Simulation summary

| formula | space group | system | method | calculated electronic band gap [eV] |
|---|---|---|---|---|
| BaC2 | #12 | - | LDA | 1.93 |
| C3HBrTe3 | #14 | at 4 GPa | r2SCAN+D4+SOC | 0.68 |